Simulation summary

trigonal Hg₂ZnS₃ [P3m1]; SevenNet-0 (machine-learned potential); formation energy -0.3 eV per atom
beta-brass (CuZn) [Pm-3m]; LDA; formation energy -0.1 eV per atom; vs lab value: formation enthalpy = -0.1215 eV/atom (β′, 298 K)
NbIr3 [Pm-3m]; optB88-vdW; formation energy -0.6 eV per atom
γ-MoC [P-6m2]; GGA-PBEsol; formation energy -0.2 eV per atom; vs lab value: formation enthalpy = -8.4 kJ/mol (simple hexagonal, 298 K)
hexagonal PtRu₃ [P-6m2]; MACE-MPA-0 (machine-learned potential); formation energy 0.0 eV per atom
tetragonal TiRuRhAl [P4mm]; PET-OMat-S (machine-learned potential); formation energy -0.9 eV per atom
cubic Al₄P₃N [P-43m]; GGA-PBEsol; formation energy -0.6 eV per atom
tetragonal LiNiBC [P4/nmm]; GGA-PBEsol; formation energy 0.5 eV per atom
tetragonal Ti₂In [I4/mmm]; LDA; formation energy -0.2 eV per atom
Cu4ICl3 [P-43m]; PET-OMAD-S (machine-learned potential); formation energy -0.3 eV per atom
BeHgS2 [P-4m2]; r²SCAN (remark: doubtful: it includes the strain energy of another functional's geometry); formation energy -0.6 eV per atom
trigonal CsAu₃Te₂ [P-3m1]; WC (remark: doubtful: it includes the strain energy of another functional's geometry); formation energy -0.3 eV per atom
trigonal Hg₂ZnTe₃ [P3m1]; GGA-PBEsol; formation energy -0.2 eV per atom
rhombohedral Ta₂Mo₃ [R-3m]; GGA-PBEsol; formation energy -0.2 eV per atom
cubic HfRh₃ [Pm-3m]; GGA-PBEsol; formation energy -0.7 eV per atom
L12 Pt₃In [Pm-3m]; r²SCAN; formation energy -0.4 eV per atom
delafossite InCuO₂; r²SCAN (remark: doubtful: it includes the strain energy of another functional's geometry); formation energy -1.4 eV per atom
trigonal MgCd₂Te₃ [P3m1]; PET-OMAD-S (machine-learned potential); formation energy -0.5 eV per atom
trigonal AgAu [P3m1]; BLYP; formation energy 0.0 eV per atom; vs lab value: Ag0.5Au0.5 (alloy, Fm-3m): formation enthalpy = -0.95 kcal/mol (solid solution)
trigonal Ga₂AlP₃ [P3m1]; GGA-PBE; formation energy -0.5 eV per atom
Nowotny–Juza LiZnAs; r²SCAN; formation energy -0.6 eV per atom
HfMoCN [P3m1]; GGA-PBEsol; formation energy -0.7 eV per atom
trigonal TaWN [P3m1]; GGA-PBEsol; formation energy -0.5 eV per atom
tetragonal NiAgCu₂ [P4/mmm]; GGA-PBE (remark: doubtful: it includes the strain energy of another functional's geometry); formation energy 0.2 eV per atom